C16H11BrO (P1) by rVV10 (remark: without LO-TO splitting) → highest zone-center phonon 3149 cm⁻¹
GaB2NP2 (P3m1) by DFT-PBEsol (remark: without LO-TO splitting) → highest zone-center phonon 919 cm⁻¹